{"compound": "gas-phase silylation Cu(iPr-amd) + Si2H6 → Cu(SiH3) + SiH3N(C(CH3)(NCH(CH3)2))(CH(CH3)2)", "system": "iPr-amd: N,N'-diisopropylacetamidinate", "method": "transition-state theory with Eckart tunneling on ωB97M-V//ωB97X-D3(BJ)", "remark": "not checked against measurements; overstated, as the saddle lies below the reactants", "log10 of the per-collision reaction probability at 100 °C in the high-pressure limit": -0.9, "log10 of the per-collision reaction probability at 200 °C in the high-pressure limit": -2.0, "log10 of the per-collision reaction probability at 300 °C in the high-pressure limit": -2.7}
{"compound": "the gas-phase protolysis RuCp2 + CH3CH2OH → Ru(CH3CH2O)Cp + CpH", "method": "transition-state theory with Eckart tunneling on ωB97M-V//ωB97X-D3(BJ)", "remark": "this method missed its lab check on rates", "log10 of the per-collision reaction probability at 100 °C in the high-pressure limit": -33.6, "log10 of the per-collision reaction probability at 200 °C in the high-pressure limit": -27.4, "log10 of the per-collision reaction probability at 300 °C in the high-pressure limit": -23.4, "log10 of the per-collision reaction probability at 400 °C in the high-pressure limit": -20.6}
{"compound": "the gas-phase silylation Ta((CH3)3CN)(N(CH3)2)3 + SiH2Cl2 → Ta((CH3)3CN)(N(CH3)2)2(SiHCl2) + HN(CH3)2", "method": "transition-state theory with Eckart tunneling on ωB97M-V//ωB97X-D3(BJ)", "remark": "not checked against measurements", "log10 of the per-collision reaction probability at 100 °C in the high-pressure limit": -18.2, "log10 of the per-collision reaction probability at 200 °C in the high-pressure limit": -15.6, "log10 of the per-collision reaction probability at 300 °C in the high-pressure limit": -13.9, "log10 of the per-collision reaction probability at 400 °C in the high-pressure limit": -12.7}
{"compound": "gas-phase abstraction Rh(EtCp)(chd) + OH → Rh(cyclo[CH2CHCHCHCHCH])(EtCp) + H2O", "system": "chd: 1,3-cyclohexadiene", "method": "transition-state theory with Eckart tunneling on ωB97M-V//ωB97X-D3(BJ)", "remark": "not checked against measurements; in ωB97M-V at 300 °C it's limited by collisions, so only an upper bound; part of the path wasn't followed, so the barrier may be higher; overstated, as the saddle lies below the reactants", "log10 of the per-collision reaction probability at 100 °C in the high-pressure limit": 0.0, "log10 of the per-collision reaction probability at 200 °C in the high-pressure limit": 0.0, "log10 of the per-collision reaction probability at 300 °C in the high-pressure limit": 0.0, "log10 of the per-collision reaction probability at 400 °C in the high-pressure limit": -0.1}
{"compound": "reaction of WHF₅ with H₂ to form WH₂F₄ and HF in the gas phase", "method": "transition-state theory with Eckart tunneling on ωB97M-V//ωB97X-D3(BJ)", "remark": "this method missed its lab check on rates", "log10 of the per-collision reaction probability at 100 °C in the high-pressure limit": -19.0, "log10 of the per-collision reaction probability at 200 °C in the high-pressure limit": -15.8, "log10 of the per-collision reaction probability at 300 °C in the high-pressure limit": -13.7, "log10 of the per-collision reaction probability at 400 °C in the high-pressure limit": -12.3}
{"compound": "gas-phase protolysis Ru(C2H5)Cp(CO)2 + PH₃ → Ru(C₂H₅)(PH₂)(CO)₂ + CpH", "method": "transition-state theory with Eckart tunneling on ωB97M-V//ωB97X-D3(BJ)", "remark": "this method missed its lab check on rates", "log10 of the per-collision reaction probability at 100 °C in the high-pressure limit": -26.9, "log10 of the per-collision reaction probability at 200 °C in the high-pressure limit": -22.2, "log10 of the per-collision reaction probability at 300 °C in the high-pressure limit": -19.1, "log10 of the per-collision reaction probability at 400 °C in the high-pressure limit": -16.9}
{"compound": "gas-phase ligand exchange Nb((CH3)3CN)(N(CH3)2)3 + BCl3 → Nb((CH3)3CN)(N(CH3)2)2Cl + BCl2N(CH3)2", "method": "transition-state theory with Eckart tunneling on ωB97M-V//ωB97X-D3(BJ)", "remark": "not checked against measurements; in ωB97M-V at 300 °C it's limited by collisions, so only an upper bound; overstated, as the saddle lies below the reactants", "log10 of the per-collision reaction probability at 100 °C in the high-pressure limit": 0.0, "log10 of the per-collision reaction probability at 200 °C in the high-pressure limit": 0.0, "log10 of the per-collision reaction probability at 300 °C in the high-pressure limit": 0.0, "log10 of the per-collision reaction probability at 400 °C in the high-pressure limit": 0.0}
{"compound": "ligand redistribution AlH(CH₃)₂(g) + SiF₄(g) → AlH(CH₃)F(g) + SiF₃CH₃(g)", "method": "transition-state theory with Eckart tunneling on ωB97M-V//ωB97X-D3(BJ)", "remark": "not checked against measurements", "log10 of the per-collision reaction probability at 100 °C in the high-pressure limit": -9.9, "log10 of the per-collision reaction probability at 200 °C in the high-pressure limit": -8.9, "log10 of the per-collision reaction probability at 300 °C in the high-pressure limit": -8.3, "log10 of the per-collision reaction probability at 400 °C in the high-pressure limit": -7.8}
{"compound": "the gas-phase protolysis Ga(C2H5)3 + CH3SH → Ga(C2H5)2(CH3S) + C2H6", "method": "transition-state theory with Eckart tunneling on ωB97M-V//ωB97X-D3(BJ)", "remark": "this method missed its lab check on rates", "log10 of the per-collision reaction probability at 100 °C in the high-pressure limit": -11.1, "log10 of the per-collision reaction probability at 200 °C in the high-pressure limit": -10.0, "log10 of the per-collision reaction probability at 300 °C in the high-pressure limit": -9.2, "log10 of the per-collision reaction probability at 400 °C in the high-pressure limit": -8.7}
{"compound": "gas-phase abstraction Mo((CH3)3CN)2Cl2 + CH3 → Mo(CH3C(CH2)(CH3)N)((CH3)3CN)Cl2 + CH4", "method": "transition-state theory with Eckart tunneling on ωB97M-V//ωB97X-D3(BJ)", "remark": "not checked against measurements", "log10 of the per-collision reaction probability at 100 °C in the high-pressure limit": -10.2, "log10 of the per-collision reaction probability at 200 °C in the high-pressure limit": -9.1, "log10 of the per-collision reaction probability at 300 °C in the high-pressure limit": -8.3, "log10 of the per-collision reaction probability at 400 °C in the high-pressure limit": -7.7}